{"compound": "diamond cubic Si", "space_group": "Fd-3m", "system": "Mg on Si's site, charge 0, spin 1, about C3v symmetry, nucleus: Si with 3 Si at 2.32 to 2.33 Å and 1 Mg at 2.61 Å, with the most spin, mean of 3 alike", "method": "hybrid DFT (HSE06)", "local spin population from Voronoi analysis [electrons]": 0.301, "s-orbital spin population in the atom's PAW sphere [electrons]": 0.011, "net p-electron spin within the atom's projector augmented-wave sphere [electrons]": 0.121, "d contribution to the site's PAW-sphere spin magnetisation [electrons]": 0.002}
{"compound": "4H-carborundum", "system": "oxygen–oxygen defect pair (O_i–O_i), 4H polytype, charge -1, spin 1/2, about C1 symmetry, nucleus: Si with 4 C at 1.86 to 1.90 Å, 1.86 Å from the atom with the most spin", "method": "hybrid DFT (HSE06)", "remark": "this charge is never the stable one", "local spin population from Voronoi analysis [electrons]": 0.012, "s-orbital spin population in the atom's PAW sphere [electrons]": -0.002, "d contribution to the site's PAW-sphere spin magnetisation [electrons]": 0.007}